DFT results

When NaScIn2F6 (space group R3m) is calculated with r²SCAN, the electron density of states mass is 1.2 m_e, the effective density of conduction states at 300 K is 3.1e+19 per cm³, the distance to the next conduction band is 0.93 eV, the hole mass is 2.2 m_e, the hole density of states mass is 4.6 m_e and the effective density of valence states at 300 K is 2.5e+20 per cm³.